First-principles data

* aqueous-phase reaction of HF, aided by H₃O⁺, with the silicon nitride model compound Si(NH₂)₃-N(SiH₃)₂ to break the Si–N bond, 3 further explicit waters, etchant at 1 mol/L, its parts already together, associative path: LC-ωPBE-D3(BJ)/SMD//B3LYP-D4 (remark: this method missed its lab check) free energy ΔG of the fourth reaction intermediate referenced to infinitely separated reactants (adduct, 25 °C) -161.9 kJ/mol, Gibbs free energy change from the isolated reactants to the fifth transition state, which involves 2 hydrogen transfers, at 25 °C -87.0 kJ/mol, ΔG of the fifth intermediate (adduct) vs. separated reactants at 25 °C -100.5 kJ/mol, ΔG(TS6, Si–N cleavage) vs. separated reactants at 25 °C -85.9 kJ/mol, ΔG(separated reactants → product complex) at 25 °C -188.5 kJ/mol
* the aqueous cleavage of the Si-O bond of SiF3-OSi(OH)3 (a cluster model of SiO2) by NH3, 3 further explicit waters, etchant at 1 mol/L, associative path: r²SCAN-D4/SMD//B3LYP-D4 (remark: this method missed its lab check) free energy ΔG of the fourth reaction intermediate referenced to infinitely separated reactants (adduct, 25 °C) 1.5 kJ/mol, G(TS5, Si–O cleavage) − G(separated reactants) at 25 °C 14.9 kJ/mol, ΔG(separated reactants → product complex) at 25 °C -3.1 kJ/mol
* hydrolysis of the Ge–O bond in the GeO₂ cluster model Ge(OH)F₂-OGe(OH)₃ by H2O in aqueous solution, 3 further explicit waters, in pure water, associative path: ωB97M-V/SMD//B3LYP-D4 (remark: this method missed its lab check) free energy ΔG of the fourth reaction intermediate referenced to infinitely separated reactants (adduct, 25 °C) 6.0 kJ/mol, G(TS5, Ge–O cleavage) − G(separated reactants) at 25 °C 6.3 kJ/mol, ΔG(separated reactants → product complex) at 25 °C -4.5 kJ/mol
* cleavage of the Si-N bond in SiH(NH₂)₂-NHSiH₃ (a model cluster for hydrogen-rich silicon nitride or polysilazane) by aqueous HF, 3 further explicit waters, etchant at 1 mol/L, associative path: LC-ωPBE-D3(BJ)/SMD//B3LYP-D4 (remark: this method missed its lab check) free energy ΔG of the fourth reaction intermediate referenced to infinitely separated reactants (adduct, 25 °C) -32.2 kJ/mol, Gibbs energy of the fifth transition state relative to the separated reactants (Si-N breaks and H transfer, 25 °C) -14.2 kJ/mol, ΔG(separated reactants → product complex) at 25 °C -93.3 kJ/mol
* breaking of the Si-N bond by OH⁻(aq) in SiN_x modeled as the cluster Si(NH₂)₃-NHSi(OH)₃, 3 further explicit waters, etchant at 1 mol/L, associative path: PBE0-D3(BJ)/SMD//B3LYP-D4 (remark: this method missed its lab check) free energy ΔG of the fourth reaction intermediate referenced to infinitely separated reactants (adduct, 25 °C) 2.7 kJ/mol, G(TS5, Si–N cleavage) − G(separated reactants) at 25 °C 10.5 kJ/mol, ΔG(separated reactants → product complex) at 25 °C -55.3 kJ/mol
* the aqueous cleavage of the Si-N bond of Si(NH2)2(OH)-NHSiH3 (a cluster model of silicon nitride) by HF with HCl, 3 further explicit waters, etchant at 1 mol/L, its parts already together, associative path: PBE0-D3(BJ)/SMD//B3LYP-D4 (remark: this method missed its lab check) free energy ΔG of the fourth reaction intermediate referenced to infinitely separated reactants (adduct, 25 °C) -121.6 kJ/mol, G(TS5, Si–N cleavage) − G(separated reactants) at 25 °C -94.8 kJ/mol, ΔG(separated reactants → product complex) at 25 °C -135.4 kJ/mol
* silicon nitride wet-etch step in which aqueous F⁻ with NH₄⁺ breaks the Si-N bond of the model cluster Si(NH₂)₂(OH)-NHSiH₃, 3 further explicit waters, etchant at 1 mol/L, its parts already together, associative path: r²SCAN-D4/SMD//B3LYP-D4 (remark: this method missed its lab check) free energy ΔG of the fourth reaction intermediate referenced to infinitely separated reactants (adduct, 25 °C) 10.5 kJ/mol, G(TS5, Si–N cleavage) − G(separated reactants) at 25 °C 19.2 kJ/mol, ΔG(separated reactants → product complex) at 25 °C -38.9 kJ/mol
* cleavage of the Si–N bond of the silicon nitride cluster model Si(NH₂)F₂-NH₂ by H₃PO₄ in aqueous solution, 3 further explicit waters, etchant at 1 mol/L, associative path: PBE0-D3(BJ)/SMD//B3LYP-D4 (remark: this method missed its lab check) free energy ΔG of the fourth reaction intermediate referenced to infinitely separated reactants (adduct, 25 °C) -58.3 kJ/mol, TS4 Gibbs free energy w.r.t. reactants at infinite separation (Si–O bond making, 25 °C) -36.5 kJ/mol, ΔG of the fifth intermediate (adduct) vs. separated reactants at 25 °C -78.5 kJ/mol, G_rel of intermediate 6 (adduct, 25 °C, zero at isolated reactants) -93.0 kJ/mol, ΔG(TS6, Si–N cleavage) vs. separated reactants at 25 °C -35.2 kJ/mol, ΔG(separated reactants → product complex) at 25 °C -103.9 kJ/mol
* aqueous-phase Si–O bond scission in the SiO₂ cluster model SiF₃-OSi(OH)₃ by HF in the presence of H₃PO₄, 3 further explicit waters, etchant at 1 mol/L, its parts already together, associative path: ωB97M-V/C-PCM//B3LYP-D4 (remark: this method missed its lab check) free energy ΔG of the fourth reaction intermediate referenced to infinitely separated reactants (adduct, 25 °C) 37.0 kJ/mol, G(TS5, Si–O cleavage) − G(separated reactants) at 25 °C 40.1 kJ/mol, ΔG(separated reactants → product complex) at 25 °C 26.2 kJ/mol
* acid hydrolysis of the Si–N bond in the silicon nitride cluster model Si(NH₂)₃-NHSi(NH₂)₃ by H₃O⁺ in aqueous solution, 3 further explicit waters, etchant at 1 mol/L, associative path: r²SCAN-D4/SMD//B3LYP-D4 (remark: this method missed its lab check) free energy ΔG of the fourth reaction intermediate referenced to infinitely separated reactants (adduct, 25 °C) -45.0 kJ/mol, ΔG of the fifth intermediate (adduct) vs. separated reactants at 25 °C -74.2 kJ/mol, ΔG(TS6, Si–N cleavage) vs. separated reactants at 25 °C -48.0 kJ/mol, ΔG(separated reactants → product complex) at 25 °C -141.3 kJ/mol
* the aqueous cleavage of the Si-N bond of Si(NH2)2F-NHSiH3 (a cluster model of silicon nitride) by HF2⁻, 1 further explicit water, etchant at 1 mol/L, associative path: DLPNO-CCSD(T)/CBS//B3LYP-D4 plus ωB97M-V/SMD solvation (remark: this method missed its lab check; with so few waters the separated reactants lie too high, so the etchant seems too reactive) free energy ΔG of the fourth reaction intermediate referenced to infinitely separated reactants (adduct, 25 °C) 24.7 kJ/mol, ΔG (separated reactants → TS5, H transfer, T = 25 °C) 34.2 kJ/mol, ΔG of the fifth intermediate (adduct) vs. separated reactants at 25 °C 26.7 kJ/mol, ΔG(separated reactants → product complex) at 25 °C -34.9 kJ/mol
* H₂SO₄-assisted Si(NH₂)₂(OH)-NHSiH₃ + H2O reaction (aqueous Si–N cleavage, silicon nitride cluster model), 3 further explicit waters, etchant at 1 mol/L, its parts already together, associative path: r²SCAN-D4/SMD//B3LYP-D4 (remark: this method missed its lab check) free energy ΔG of the fourth reaction intermediate referenced to infinitely separated reactants (adduct, 25 °C) -65.5 kJ/mol, G(TS5, Si–N cleavage) − G(separated reactants) at 25 °C -43.7 kJ/mol, ΔG(separated reactants → product complex) at 25 °C -140.3 kJ/mol
* NH₃-assisted Si(NH₂)₂(OH)-NHSiH₃ + H2O reaction (aqueous Si–N cleavage, silicon nitride cluster model), 3 further explicit waters, etchant at 1 mol/L, associative path: LC-ωPBE-D3(BJ)/SMD//B3LYP-D4 (remark: this method missed its lab check) free energy ΔG of the fourth reaction intermediate referenced to infinitely separated reactants (adduct, 25 °C) 11.8 kJ/mol, G(TS5, Si–N cleavage) − G(separated reactants) at 25 °C 15.7 kJ/mol, ΔG(separated reactants → product complex) at 25 °C -26.3 kJ/mol
* reaction of H₃PO₄ with Si(NH₂)₃–NHSi(CH₃)₃ (model compound for SiCN) that cleaves the Si–N linkage in aqueous solution, 3 further explicit waters, etchant at 1 mol/L, associative path: PBE0-D3(BJ)/SMD//B3LYP-D4 (remark: this method missed its lab check) free energy ΔG of the fourth reaction intermediate referenced to infinitely separated reactants (adduct, 25 °C) -69.8 kJ/mol, ΔG (separated reactants → TS5, H transfer, T = 25 °C) -64.6 kJ/mol, ΔG of the fifth intermediate (adduct) vs. separated reactants at 25 °C -66.8 kJ/mol, Gibbs energy of the sixth transition state relative to the separated reactants (Si-O forms, 25 °C) -33.5 kJ/mol, G_rel of intermediate 6 (adduct, 25 °C, zero at isolated reactants) -90.9 kJ/mol, Gibbs energy of the seventh transition state relative to the separated reactants (H transfer, 25 °C) -62.1 kJ/mol
* aqueous-phase Si–N bond cleavage by H2O in the silicon nitride model cluster Si(NH₂)₂(OH)-NHSiH₃, 3 further explicit waters, in pure water, associative path: ωB97M-V/SMD//B3LYP-D4 (remark: this method missed its lab check) free energy ΔG of the fourth reaction intermediate referenced to infinitely separated reactants (adduct, 25 °C) 14.2 kJ/mol, G(TS5, Si–N cleavage) − G(separated reactants) at 25 °C 19.5 kJ/mol, ΔG(separated reactants → product complex) at 25 °C -37.5 kJ/mol
* Si–O bond-breaking reaction with two HF in aqueous etching of SiO₂, modeled by the Si(OH)F₂-OSiH₃ cluster, 3 further explicit waters, etchant at 1 mol/L, its parts already together, associative path: DLPNO-CCSD(T)/CBS//B3LYP-D4 plus ωB97M-V/SMD solvation (remark: this method missed its lab check) free energy ΔG of the fourth reaction intermediate referenced to infinitely separated reactants (adduct, 25 °C) 12.7 kJ/mol, ΔG of the fifth intermediate (adduct) vs. separated reactants at 25 °C -11.7 kJ/mol, Gibbs energy of the sixth transition state relative to the separated reactants (Si-O breaks and H transfer, 25 °C) 20.0 kJ/mol, ΔG(separated reactants → product complex) at 25 °C -10.0 kJ/mol
* acid hydrolysis of the Si–N bond in the silicon nitride cluster model Si(NHSiH₃)(NH₂)₂-NHSiH₃ by H₃O⁺ in aqueous solution, 3 further explicit waters, etchant at 1 mol/L, associative path: ωB97M-V/C-PCM//B3LYP-D4 (remark: this method missed its lab check) free energy ΔG of the fourth reaction intermediate referenced to infinitely separated reactants (adduct, 25 °C) -41.2 kJ/mol, G(TS5, Si–N cleavage) − G(separated reactants) at 25 °C -33.7 kJ/mol, ΔG(separated reactants → product complex) at 25 °C -99.0 kJ/mol
* the aqueous cleavage of the Si-O bond of Si(CH2SiH3)(OH)2-OSiH3 (a cluster model of a low-k film or a silane's monolayer) by HF with H3O⁺, 3 further explicit waters, etchant at 1 mol/L, its parts already together, associative path: PBE0-D3(BJ)/SMD//B3LYP-D4 (remark: this method missed its lab check) free energy ΔG of the fourth reaction intermediate referenced to infinitely separated reactants (adduct, 25 °C) 48.3 kJ/mol, ΔG(separated reactants → product complex) at 25 °C 8.1 kJ/mol
* Si–O bond breaking by H₃PO₄(aq) in the oxide of SiGe modeled as a SiF₃-OGe(OH)₃ cluster, 3 further explicit waters, etchant at 1 mol/L, associative path: ωB97M-V/SMD//B3LYP-D4 (remark: this method missed its lab check) free energy ΔG of the fourth reaction intermediate referenced to infinitely separated reactants (adduct, 25 °C) 26.2 kJ/mol, G(TS5, Si–O cleavage) − G(separated reactants) at 25 °C 36.8 kJ/mol, ΔG(separated reactants → product complex) at 25 °C 25.4 kJ/mol
* the aqueous cleavage of the Si-O bond of SiF3-OSiH3 (a cluster model of SiO2) by water (helped by F⁻), 3 further explicit waters, etchant at 1 mol/L, associative path: ωB97M-V/C-PCM//B3LYP-D4 (remark: this method missed its lab check) free energy ΔG of the fourth reaction intermediate referenced to infinitely separated reactants (adduct, 25 °C) -16.7 kJ/mol, ΔG of the fifth intermediate (adduct) vs. separated reactants at 25 °C 24.6 kJ/mol, ΔG(TS6, Si–O cleavage) vs. separated reactants at 25 °C 21.5 kJ/mol, ΔG(separated reactants → product complex) at 25 °C -13.2 kJ/mol
* H₂PO₄⁻-assisted hydrolysis of the Si–N bond in Si(NH₂)₂F-NHSiH₃ (a silicon nitride cluster model) in aqueous solution, 3 further explicit waters, etchant at 1 mol/L, associative path: ωB97M-V/SMD//B3LYP-D4 (remark: this method missed its lab check) free energy ΔG of the fourth reaction intermediate referenced to infinitely separated reactants (adduct, 25 °C) -29.9 kJ/mol, Gibbs energy of the fifth transition state relative to the separated reactants (Si-O forms, 25 °C) -7.3 kJ/mol, ΔG of the fifth intermediate (adduct) vs. separated reactants at 25 °C -17.7 kJ/mol, G_rel of intermediate 6 (adduct, 25 °C, zero at isolated reactants) -41.6 kJ/mol, Gibbs energy of the seventh transition state relative to the separated reactants (H transfer, 25 °C) -31.9 kJ/mol, G(Int7, adduct) − G(separated reactants) at 25 °C -50.1 kJ/mol
* aqueous-phase reaction of HF, aided by H₃O⁺, with the silicon nitride model compound Si(NH₂)₃-NHSi(OH)₃ to break the Si–N bond, 3 further explicit waters, etchant at 1 mol/L, its parts already together, associative path: ωB97M-V/C-PCM//B3LYP-D4 (remark: this method missed its lab check) free energy ΔG of the fourth reaction intermediate referenced to infinitely separated reactants (adduct, 25 °C) -175.0 kJ/mol, Gibbs free energy change from the isolated reactants to the fifth transition state, which involves 2 hydrogen transfers, at 25 °C -82.0 kJ/mol, ΔG of the fifth intermediate (adduct) vs. separated reactants at 25 °C -135.4 kJ/mol, Gibbs energy of the sixth transition state relative to the separated reactants (2 H transfers, 25 °C) -119.8 kJ/mol, G_rel of intermediate 6 (adduct, 25 °C, zero at isolated reactants) -156.9 kJ/mol, G(Int7, adduct) − G(separated reactants) at 25 °C -135.1 kJ/mol
* the aqueous oxidation of the Si-Sn bond of SiF3-SnH3 (a cluster model of SiGeSn) by HO2⁻, 3 further explicit waters, etchant at 1 mol/L, multistep oxidation: LC-ωPBE-D3(BJ)/SMD//B3LYP-D4 (remark: this method missed its lab check) Gibbs energy of the fourth intermediate relative to the separated reactants (with the bond broken and a new group on the center, 25 °C) -26.0 kJ/mol, ΔG (separated reactants → TS5, H transfer, T = 25 °C) -15.9 kJ/mol, Gibbs energy of the fifth intermediate relative to the separated reactants (with the bond broken and a new group on the center, 25 °C) -27.5 kJ/mol, Gibbs energy of the sixth transition state relative to the separated reactants (Si-Sn forms, 25 °C) -6.4 kJ/mol, G_rel of intermediate 6 (adduct, 25 °C, zero at isolated reactants) -33.3 kJ/mol, Gibbs energy of the seventh transition state relative to the separated reactants (Si-O breaks, 25 °C) -30.6 kJ/mol
* the aqueous cleavage of the Si-O bond of Si(OSiH3)F2-OSiH3 (a cluster model of SiO2) by F⁻ with NH4⁺, 3 further explicit waters, etchant at 1 mol/L, its parts already together, associative path: r²SCAN-D4/SMD//B3LYP-D4 (remark: this method missed its lab check) free energy ΔG of the fourth reaction intermediate referenced to infinitely separated reactants (adduct, 25 °C) 27.5 kJ/mol, ΔG(separated reactants → product complex) at 25 °C -0.7 kJ/mol